Simulation summary

* ordered Hf0.25Zr0.75Pd2 (No. 71): r2SCAN mean distance from Zr to its 10 nearest neighbours 2.836 Å